DFT results

Calculations on Cd substituting for Al in MoSi2-type Au2Al (I4/mmm) (1 in 16) with SOGGA11 yield a density of states within about 0.4 eV of the Fermi level of 0.259 states/eV per atom.

With BEEF-vdW, we obtain for Zn_Pd (next to 4 Co, 4 Fe and 4 Pd) in Fe2Co2Pd3Ni (P2/m) (1 in 12) a density of states within about 0.4 eV of the Fermi level of 0.913 states/eV per atom, a spin polarisation near the Fermi level of -69.39 %, a net spin moment of the cell of 42.94 μB and a largest spin moment on one atom of 2.878 μB.

With DFT-r2SCAN, we obtain for Ti2RuPtBi2 (I-42d) a formation energy of -0.50 eV per atom.

With DFT-HSE06, we obtain for the Pb4SnS4Se (010) surface (Imm2) (11.8 Å film) a theoretical band gap of 1.69 eV.

Calculations on Na_Li (site 2 of 2) in Li2CaPbCl6 (R3) (1 in 8) with CAM-B3LYP yield a theoretical widest gap near the Fermi level of 8.072 eV and a theoretical gap between filled and empty levels of 8.072 eV.

Calculations on neutral Te_Se (next to 3 Zr) in ZrTiSe2Te2 (P3m1) (24-atom cell, from the pure elements) with PET-OMAD-S (machine-learned potential) (remark: doubtful: it includes the strain energy of another functional's geometry) yield a formation energy of 0.68 eV.

Calculations on the Pd6CuZn2 (100) surface (Fmmm) (6.0 Å film) with HSEsol yield a density of states within about 0.2 eV of the Fermi level of 0.239 states/eV per atom.

With DFT-HSE06, we obtain for the Ca5As4P4 (010) surface (C2/m) (12.1 Å film) a surface energy of 0.57 J/m².

Calculations on a (001) film of MnBiSe2Br (about 13 Å thick) with DFT-r2SCAN (remark: not the ground state) yield a magnetic moment of 1.00 μB per atom.

With PBEsol+D3, we obtain for the KPF6 (11-20) surface (R-3) (14.6 Å film) an ionization energy of 9.12 eV.

Calculations on YFePdSi2 (I-4m2) with DFT-PBEsol yield a formation energy of -0.85 eV per atom.

With BLYP, we obtain for the (111) surface of Rb2PdI6 (Fm-3m) (12.8 Å film) an ionization energy of 5.43 eV.

Calculations on the LaO (001) surface (I-43m) (11.1 Å film) with TM yield a density of states within about 0.2 eV of the Fermi level of 0.547 states/eV per atom.

Calculations on Mn6Co5Ge (Cmmm) with DFT-r2SCAN yield a density of states within about 0.4 eV of the Fermi level of 0.645 states/eV per atom, a spin polarisation near the Fermi level of 20.89 %, a shear modulus (Hill average) of 100.2 GPa, a Young's modulus (Hill average) of 227.5 GPa, a largest spin moment on one atom of 3.290 μB and a Poisson's ratio (Hill average) of 0.135.

With BEEF-vdW, we obtain for the (10-10) surface of LuCuAl (P-62m) (6.0 Å film) a work function of 3.50 eV.

Calculations on Al_Fe in ScMnFe4 (F-43m) (1 in 16) with BEEF-vdW yield a density of states within about 0.4 eV of the Fermi level of 1.094 states/eV per atom, a spin polarisation near the Fermi level of -18.42 %, a net spin moment of the cell of 41.83 μB and a largest spin moment on one atom of 3.520 μB.

With PBEsol+DMFT, we obtain for TaRuO4 (I41md) a largest lasting moment of a d shell in the paramagnet of 0.809 μB and a largest instantaneous moment of a d shell of 1.440 μB.

With PET-OMat-S (machine-learned potential), we obtain for Pt2PdNi6 (P42/mnm) a lowest optical phonon at the zone centre (negative if imaginary) of 59.27 cm⁻¹.

Calculations on Mo substituting for Fe (6-fold site) in La2Fe3 (P-3m1) (1 in 18) with DFT-PBEsol yield a substitution energy of 0.65 eV.

Calculations on Ag4AuSnBiSb (I212121) with DFT-r2SCAN yield a density of states within about 0.4 eV of the Fermi level of 0.338 states/eV per atom.

Calculations on neutral V_P (site 3 of 5) in InAl5P5Sb (Cm) (36-atom cell) with DFT-r2SCAN yield a mean outward shift of the defect site's first shell of neighbours of -0.176 Å and a largest shift of a host atom of 0.729 Å.

Calculations on BaPt2P3 (P21/c) with DFT-PBEsol yield a volume of 22.2 Å³ per atom.

With MGGAC, we obtain for neutral Cr_i in MoCrC (P3m1) (27-atom cell) a density of states within about 0.4 eV of the Fermi level of 0.730 states/eV per atom.

Calculations on Ga6Al2N7P (P3m1) with DFT-PBEsol yield a density of states within about 0.4 eV of the Fermi level of 0.058 states/eV per atom.